DFT results

hydroxylated anatase TiO2(001), with 4.7 terminal OH per nm², C atom (in C4H13N2Si; bonded to 3 H and N; 2.2 Å above the adsorbate-free surface's top heavy atom) of the adsorbed product of the step O-H* + SiH(NMe2)3 → O-SiH(NMe2)2* + HNMe2, coverage 0.78 per nm²; r2SCAN ΔSCF on r2SCAN+rVV10 geometries (remark: its lab check passed, but had no case like this; the real surface's full reconstruction is left out; the product may have lower forms); C 1s binding energy (referenced to the vacuum level of the adsorbate-free surface, calibrated to one measured line) 290.75 eV
amorphous SiO2 with 4.1 F per nm², C atom (bonded to 2 H, O and C; one of 3 alike) of intact adsorbed (3-aminopropyl)triethoxysilane, coverage 0.69 per nm²; PBEsol ΔSCF on r2SCAN+rVV10 geometries (remark: its lab check passed, but had no case like this; one small patch, and a learned potential made the glass; the surface is metastable, as it has a lower form); C 1s binding energy (referenced to the vacuum level of the adsorbate-free surface, calibrated to one measured line) 292.42 eV
hydroxylated monoclinic HfO2(-111), with 2.3 terminal OH and 2.3 bridging OH per nm², C atom (in C10H14IrO4; bonded to 3 H and C; one of 4 alike) of the adsorbed product of the step O-H* + Ir(acac)3 → O-Ir(acac)2* + Hacac, coverage 0.76 per nm²; PBEsol ΔSCF on r2SCAN+rVV10 geometries (remark: its lab check passed, but had no case like this; the product may have lower forms); C 1s binding energy (referenced to the vacuum level of the adsorbate-free surface, calibrated to one measured line) 290.07 eV
bare Mo(110) surface, C atom (bonded to 2 H and 2 C) of intact adsorbed CpH, adsorbed at an areal density of 0.89/nm²; RPBE ΔSCF on r2SCAN+rVV10 geometries (remark: its lab check passed, but had no case like this); C 1s core-level binding energy (CLBE, Fermi-level reference, aligned to one measured peak) 284.88 eV
4H-SiC (11-20), clean, C atom (bonded to 2 O and C, and to C of the surface) of intact adsorbed acetic acid, adsorbed at an areal density of 0.93/nm²; HSE06 ΔSCF on r2SCAN+rVV10 geometries (remark: at best metastable, as a reacted form is lower); C 1s binding energy (referenced to the vacuum level of the adsorbate-free surface, calibrated to one measured line) 293.59 eV; binding energy offset of the carbon 1s photoemission peak from the substrate's own peak 5.69 eV
Si0.5Ge0.5(100) with all dimers as OH–Si–Ge–H, alternating in orientation along the row, C atom (in C11H24N3Zr; bonded to 3 H and N; one of 6 alike) of reacted ZrCp(NMe2)3 (turned into C11H24N3Zr (with H from the slab, on O)), adsorbed at an areal density of 0.82/nm²; PBEsol ΔSCF on r2SCAN+rVV10 geometries (remark: its lab check passed, but had no case like this; one random arrangement of the alloy; other products may be lower); C 1s binding energy (referenced to the vacuum level of the adsorbate-free surface, calibrated to one measured line) 290.11 eV
clean (001)-oriented C54 TiSi2 surface, C atom (bonded to 2 C and 2 Co) of intact adsorbed dicobalt hexacarbonyl tert-butylacetylene, adsorbed at an areal density of 0.64/nm²; PBEsol ΔSCF on r2SCAN+rVV10 geometries (remark: its lab check passed, but had no case like this; the thin slab distorts; the surface is metastable, as it has a lower form; partly dissociated, with a bond stretched by over 18%); C 1s core-level binding energy (CLBE, Fermi-level reference, aligned to one measured peak) 283.88 eV
amorphous Ta2O5 bearing 4.7 OH groups per square nanometer, C atom (in C6H17HfN2O; bonded to 2 H, N and C; one of 2 alike) of the adsorbed product of the step O-Hf(NEtMe)3* + H2O → O-Hf(NEtMe)2(OH)* + HNEtMe (earlier: Hf(NEtMe)4 binds at O-H and loses NEtMe as HNEtMe), adsorbed at an areal density of 0.79/nm²; HSE06 ΔSCF on r2SCAN+rVV10 geometries (remark: its lab check passed, but had no case like this; one small patch, and a learned potential made the glass; the surface is metastable, as it has a lower form; the product may have lower forms); C 1s binding energy (referenced to the vacuum level of the adsorbate-free surface, calibrated to one measured line) 290.05 eV
TiN(111) covered by 2/3 ML O + 1/3 ML OH, both on the N sites that continue the bulk lattice, C atom (in C8H27HfN4; bonded to 3 H and N; one of 8 alike) of reacted Hf(NMe2)4 (turned into C8H27HfN4 (with H3 from the slab, on O)), adsorbed at an areal density of 0.62/nm²; PBEsol ΔSCF on r2SCAN+rVV10 geometries (remark: its lab check passed, but had no case like this; an idealized termination; other products may be lower; the hole is probably overscreened in this small cell); C 1s core-level binding energy (CLBE, Fermi-level reference, aligned to one measured peak) 287.14 eV
Si3N4(0001) (β phase, OH: 6.0 nm⁻², NH: 6.0 nm⁻²), C atom (in C12H33N4Zr; bonded to 3 H and N; C-N 1.45 Å) of reacted Zr(NEtMe)4 (turned into C12H33N4Zr (with H from the slab, on O)), adsorbed at an areal density of 0.67/nm²; HSE06 ΔSCF on r2SCAN+rVV10 geometries (remark: its lab check passed, but had no case like this; the surface is metastable, as it has a lower form; other products may be lower); C 1s binding energy (referenced to the vacuum level of the adsorbate-free surface, calibrated to one measured line) 290.53 eV
hydroxylated monoclinic ZrO2(-111) surface (4.5 bridging OH/nm²), C atom (bonded to 2 N, and to Zr of the surface) of intact adsorbed 1,3-dimethylimidazol-2-ylidene, adsorbed at an areal density of 0.75/nm²; HSE06 ΔSCF on r2SCAN+rVV10 geometries (remark: its lab check passed, but had no case like this; a bond of the surface opens); C 1s binding energy (referenced to the vacuum level of the adsorbate-free surface, calibrated to one measured line) 290.58 eV
F-covered AlN(0001) (3 F per 4 topmost Al), C atom (in C3H9Si; bonded to 3 H and Si; one of 3 alike) of reacted SiMe3Cl (split into C3H9Si (on F) and Cl (on Al)), adsorbed at an areal density of 1.00/nm²; PBEsol ΔSCF on r2SCAN+rVV10 geometries (remark: its lab check passed, but had no case like this; the slab has an unscreened polarization field; the slab's own field lowers the top's lines by roughly 0.55 eV against the substrate's; other products may be lower); C 1s binding energy (referenced to the vacuum level of the adsorbate-free surface, calibrated to one measured line) 289.42 eV
bare Cu(111) surface, C atom (bonded to 3 H and O; C-O 1.42 Å; one of 2 alike) of intact adsorbed Al(OMe)3, adsorbed at an areal density of 1.14/nm²; PBEsol ΔSCF on r2SCAN+rVV10 geometries (remark: its lab check passed, but had no case like this); C 1s core-level binding energy (CLBE, Fermi-level reference, aligned to one measured peak) 285.64 eV
bare Pt(111) surface, C atom (in C3NiO3; bonded to O and Ni, and to Pt of the surface; one of 2 alike) of the adsorbed product of the step Ni(CO)4 → Ni(CO)3* + CO*, adsorbed at an areal density of 0.94/nm²; PBEsol ΔSCF on r2SCAN+rVV10 geometries (remark: its lab check passed, but had no case like this; the program warned about the relaxation's electronic state; the product may have lower forms); C 1s core-level binding energy (CLBE, Fermi-level reference, aligned to one measured peak) 286.02 eV
bare In0.5Ga0.5As(110), C atom (bonded to 3 H and C; one of 2 alike) of intact adsorbed iPrOH, coverage 0.69 per nm²; PBEsol ΔSCF on r2SCAN+rVV10 geometries (remark: its lab check passed, but had no case like this; the alloy is an ordered stand-in); C 1s binding energy (referenced to the vacuum level of the adsorbate-free surface, calibrated to one measured line) 290.11 eV
hydroxylated hexagonal La2O3(0001), with 10.0 OH per nm², C atom (in C6H17N2OZr; bonded to 3 H and C; one of 2 alike) of the adsorbed product of the step O-Zr(NEtMe)3* + H2O → O-Zr(NEtMe)2(OH)* + HNEtMe (earlier: Zr(NEtMe)4 binds at O-H and loses NEtMe as HNEtMe), coverage 0.83 per nm²; HSE06 ΔSCF on r2SCAN+rVV10 geometries (remark: its lab check passed, but had no case like this; one of several forms of this termination; the surface is metastable, as it has a lower form; the product may have lower forms; a little less sure, as it converged slowly); C 1s binding energy (referenced to the vacuum level of the adsorbate-free surface, calibrated to one measured line) 288.97 eV
bare W(110), C atom (bonded to H and 2 C, and to 3 W of the surface) of intact adsorbed tricarbonyl(1,3-cyclohexadiene)ruthenium, coverage 0.88 per nm²; RPBE ΔSCF on r2SCAN+rVV10 geometries (remark: its lab check passed, but had no case like this; partly dissociated, with a bond stretched by over 18%); C 1s core-level binding energy (CLBE, Fermi-level reference, aligned to one measured peak) 284.92 eV
bare Al(111) surface, C atom (bonded to 3 H and N; one of 6 alike) of intact adsorbed HfCp(NMe2)3, adsorbed at an areal density of 0.91/nm²; RPBE ΔSCF on r2SCAN+rVV10 geometries (remark: its lab check passed, but had no case like this; the hole is probably overscreened in this small cell; a charge-transfer final state, so the main line may lie higher); C 1s core-level binding energy (CLBE, Fermi-level reference, aligned to one measured peak) 286.97 eV
hydroxylated α-Al2O3(0001) surface with 15.3 bridging OH groups per nm², C atom (in a molecule with no bond to the surface; bonded to 2 H, O and C; one of 3 alike) of intact adsorbed (3-aminopropyl)triethoxysilane, adsorbed at an areal density of 0.73/nm²; r2SCAN ΔSCF on r2SCAN+rVV10 geometries (remark: its lab check passed, but had no case like this); C 1s binding energy (referenced to the vacuum level of the adsorbate-free surface, calibrated to one measured line) 291.39 eV
bare Ta(110) surface, C atom (in C5H12AlO; bonded to 3 H and C, and to Ta of the surface) of reacted AlMe2(OiPr) (split into C5H12AlO (on Ta) and H (on Ta)), adsorbed at an areal density of 0.81/nm²; RPBE ΔSCF on r2SCAN+rVV10 geometries (remark: its lab check passed, but had no case like this; other products may be lower); C 1s core-level binding energy (CLBE, Fermi-level reference, aligned to one measured peak) 284.70 eV
Si(100)-(2×1), with one F on each dimer atom, C atom (in CH2O2; bonded to H and 2 O, and to Si of the surface) of reacted HCOOH (inserted into a surface Si-Si bond), coverage 0.85 per nm²; r2SCAN ΔSCF on r2SCAN+rVV10 geometries (remark: other products may be lower); C 1s binding energy (referenced to the vacuum level of the adsorbate-free surface, calibrated to one measured line) 293.45 eV
NiSi(010) (clean surface, Pnma indexing, b = shortest axis), C atom (bonded to 3 H and C; one of 4 alike) of intact adsorbed Hf(NEtMe)4, adsorbed at an areal density of 0.44/nm²; r2SCAN ΔSCF on r2SCAN+rVV10 geometries (remark: its lab check passed, but had no case like this; the thin slab distorts; the surface is metastable, as it has a lower form; a charge-transfer final state, so the main line may lie higher); C 1s core-level binding energy (CLBE, Fermi-level reference, aligned to one measured peak) 286.06 eV
bare Ge(100), with buckled dimers (p(2×2)), C atom (bonded to H and 2 C, and to Ge of the surface) of intact adsorbed pyrrole, coverage 0.78 per nm²; HSE06 ΔSCF on r2SCAN+rVV10 geometries; C 1s binding energy (referenced to the vacuum level of the adsorbate-free surface, calibrated to one measured line) 289.85 eV
bare Ir(111) surface, C atom (bonded to H and 2 C, and to Ir of the surface; C-C 1.44 to 1.48 Å, C-surface Ir 2.23 Å) of intact adsorbed RuCp2, adsorbed at an areal density of 0.98/nm²; PBEsol ΔSCF on r2SCAN+rVV10 geometries (remark: its lab check passed, but had no case like this; partly dissociated, with a bond stretched by over 18%; at best metastable, as a reacted form is lower); C 1s core-level binding energy (CLBE, Fermi-level reference, aligned to one measured peak) 284.32 eV
hydroxylated wurtzite ZnO(0001) surface with 5.6 OH per nm² in bridge sites, C atom (bonded to 3 F and C; one of 2 alike) of intact adsorbed hexafluoroacetylacetone (enol), adsorbed at an areal density of 0.92/nm²; r2SCAN ΔSCF on r2SCAN+rVV10 geometries (remark: its lab check passed, but had no case like this; the slab has an unscreened polarization field; the slab's own field lowers the top's lines by roughly 0.2 eV against the substrate's; a bond of the surface opens); C 1s binding energy (referenced to the vacuum level of the adsorbate-free surface, calibrated to one measured line) 295.17 eV
bare Co(0001), C atom (in C2H5Zn; bonded to 2 H, C and Zn) of the adsorbed product of the step ZnEt2 → ZnEt* + Et*, coverage 1.19 per nm²; RPBE ΔSCF on r2SCAN+rVV10 geometries (remark: its lab check passed, but had no case like this; the product may have lower forms; the hole is probably overscreened in this small cell); C 1s core-level binding energy (CLBE, Fermi-level reference, aligned to one measured peak) 283.37 eV
bare Rh(111) surface, C atom (bonded to H, 2 C and Ru; one of 4 alike) of intact adsorbed Ru(EtCp)2, adsorbed at an areal density of 1.01/nm²; r2SCAN ΔSCF on r2SCAN+rVV10 geometries (remark: its lab check passed, but had no case like this; partly dissociated, with a bond stretched by over 18%); C 1s core-level binding energy (CLBE, Fermi-level reference, aligned to one measured peak) 284.67 eV
Ru(0001), with a full layer of H in fcc hollows, C atom (in a molecule with no bond to the surface; bonded to N and 2 C; C-N 1.36 Å, C-C 1.40 to 1.41 Å) of intact adsorbed benzotriazole, coverage 0.99 per nm²; r2SCAN ΔSCF on r2SCAN+rVV10 geometries (remark: its lab check passed, but had no case like this; a charge-transfer final state, so the main line may lie higher); C 1s core-level binding energy (CLBE, Fermi-level reference, aligned to one measured peak) 285.61 eV
hydroxylated bixbyite In2O3(111), with 3.4 bridging OH per nm², C atom (in C9H17N2Zr; bonded to 3 H and N; 0.9 Å above the adsorbate-free surface's top heavy atom) of the adsorbed product of the step O-H* + ZrCp(NMe2)3 → O-Zr(C5H5)(NMe2)2* + HNMe2, coverage 0.56 per nm²; PBEsol ΔSCF on r2SCAN+rVV10 geometries (remark: its lab check passed, but had no case like this; the product may have lower forms); C 1s binding energy (referenced to the vacuum level of the adsorbate-free surface, calibrated to one measured line) 290.24 eV
pristine NiAl(110), C atom (bonded to H and 2 C; one of 4 alike) of adsorbed MgCp2 (with a ligand detached from its metal), adsorbed at an areal density of 1.08/nm²; RPBE ΔSCF on r2SCAN+rVV10 geometries (remark: its lab check passed, but had no case like this; partly dissociated, with a bond stretched by over 18%); C 1s core-level binding energy (CLBE, Fermi-level reference, aligned to one measured peak) 283.89 eV